DFT results

Crystal & Symmetry & System & Method & Remark & Energy of formation [eV] \\
\hline
Al$_{2}$ScN$_{3}$ & P3m1 & V$_{\mathrm{N}}^{0}$ center (next to 1 Al and 3 Sc), 24-atom supercell, elemental reference states & PBE & doubtful: it includes the strain energy of another functional's geometry & 4.15 \\
NaLiTa2O4 & P-3m1 & neutral Na-on-Li antisite, under -0.8% of biaxial strain in the (0001) plane, 32-atom cell, from the pure elements & PBE & - & 1.12 \\
WNbS$_{2}$Se$_{2}$ & P3m1 & V$_{\mathrm{W}}^{0}$ center, 24-atom supercell, elemental reference states & PBE+D3(BJ) & - & 5.22 \\
Zn$_{3}$GeO$_{4}$ & R3m & V$_{\mathrm{Zn}}^{0}$ center (3-fold site), 32-atom supercell, elemental reference states & LDA & doubtful: it includes the strain energy of another functional's geometry & 0.94 \\